Simulation summary

r2SCAN+U gives rhombohedral Mn₂FeNbO₆ [#146] a phonon free energy F_ph(50 K) of 62 meV atom⁻¹, a phonon free energy F_ph(100 K) of 60 meV atom⁻¹, a phonon free energy F_ph(200 K) of 51 meV atom⁻¹, a phonon free energy F_ph(298 K) of 35 meV atom⁻¹, a phonon free energy F_ph(600 K) of -54 meV atom⁻¹ and a phonon free energy F_ph(1000 K) of -227 meV atom⁻¹.
DFT-r2SCAN gives rhombohedral B₆C [#166] (T/K = 600) an upper cut-off frequency enclosing 50% of the integrated spectral thermal conductivity κ(ω) of 207 cm-1 and an upper cut-off frequency enclosing 90% of the integrated spectral thermal conductivity κ(ω) of 415 cm-1.
DFT-r2SCAN gives rhombohedral Ti₂FeNiSb₂ [#160] a n (E ⊥ c) of 4.524 and a refractive index for light polarized along the c axis of 4.490.
r2SCAN+rVV10 predicts that monoclinic AsS₂ [#5] (T/K = 300) has a lattice thermal conductivity along the a axis of 2.2 W/mK, a κ_L along b of 1.4 W/mK and a lattice thermal conductivity along the c axis of 0.92 W/mK.
DFT-r2SCAN gives hexagonal RuBe₂ [#194] an avg. on-site spring constant k of Ru of 195 N/m and an avg. on-site spring constant k of Be of 150 N/m.
r2SCAN+rVV10 and r2SCAN predicts that hexagonal La₃AuSiSe₇ [#173] (remark: signs depend on the cell's orientation) has a piezoelectric coefficient d14 of -2.2 pC/N, a piezoelectric coefficient d15 of -7.7 pC/N, a piezoelectric coefficient d31 of -5.0 pC/N and a piezoelectric coefficient d33 of 7.5 pC/N.
r2SCAN+U gives Ba2MnTaO6 [I4/mmm] a minimum Mn–O interatomic distance of 1.95 Å, a minimum Ta–O interatomic distance of 1.97 Å and a minimum Ba–O interatomic distance of 2.80 Å.
DFT-r2SCAN predicts that monoclinic NdCrOS₂ [#12] (remark: without LO-TO splitting) has a highest optical phonon frequency at Γ of 561 cm-1.
DFT-r2SCAN gives tetragonal Y₅Ir₃ [#130] a phonon free energy F_ph(50 K) of 20 meV atom⁻¹, a phonon free energy F_ph(100 K) of 14 meV atom⁻¹, a phonon free energy F_ph(200 K) of -13 meV atom⁻¹, a phonon free energy F_ph(298 K) of -52 meV atom⁻¹, a phonon free energy F_ph(600 K) of -214 meV atom⁻¹ and a phonon free energy F_ph(1000 K) of -489 meV atom⁻¹.
r2SCAN+rVV10 gives tetragonal TbZrSb [#139] a pressure coefficient of the highest-frequency mode of 2.6 cm-1/GPa, a Gruneisen parameter of the highest phonon mode of 1.04, a lowest Grüneisen parameter among modes from 50 cm-1 upward of 0.7 and a bulk modulus (K) of 86 GPa.
DFT-r2SCAN gives FeB-type MnB [#62] an elastic compliance S11 at 0 K of 3.21 1/TPa, an elastic compliance S22 at 0 K of 2.21 1/TPa, an elastic compliance S33 at 0 K of 2.17 1/TPa, an elastic compliance S12 at 0 K of -0.85 1/TPa, an elastic compliance S13 at 0 K of -0.61 1/TPa and an elastic compliance S23 at 0 K of -0.34 1/TPa.
DFT-r2SCAN gives BaPt(AsO4)2 [C2/m] a high-frequency dielectric constant of 3.80, an ε_0 − ε_∞ of 6.56, an index of refraction (n) of 1.95, a birefringence Δn of 0.117, a sub-gap reflectivity R of 0.104 and an α_el of 20.1 Å³ per formula unit.
DFT-r2SCAN predicts that orthorhombic Sm₂SiO₄Te [#57] (T/K = 300) has a phononic part of the thermal conductivity of 2.7 W/mK, an isotopically pure lattice thermal conductivity of 2.8 W/mK, a lattice thermal conductivity at a grain size of 100 nm of 2.1 W/mK, a lattice contribution to the thermal diffusivity of 1.3 mm²/s, a constant-volume heat capacity of 2.06 MJ/(m³ K) and a heat-capacity-weighted anharmonic phonon linewidth as a percentage of frequency of 1.7.
DFT-r2SCAN predicts that tetragonal Zr₄CuP [#124] has an rms Fermi velocity of 0.32 ×10⁶ m/s, an Allen–Dynes logarithmically averaged phonon energy of 16 meV, a root-mean-square phonon energy ħω_2 weighted by electron–phonon coupling of 18 meV, an electron-phonon coupling constant λ times mean square phonon energy of 150 meV², a phonon energy at which the cumulative electron-phonon coupling λ(ω) reaches half its total of 17 meV and a high-energy cut-off of the phonon spectrum of 39 meV.
r2SCAN and r2SCAN+rVV10 gives wurtz-kesterite Ag₂CdSnS₄ a refractive index n_b (E ∥ b) of 2.554, a refractive index with the optical electric field parallel to the z axis of 2.558 and a n_a of 2.595.
DFT-r2SCAN gives tetragonal Ba₂ZrTiN₄ [#99] (T/K = 600) a median mean free path of heat carriers of 12 nm, a median heat-carrier speed of 2.5 km/s and a median relaxation time τ of the heat carriers of 4.8 ps.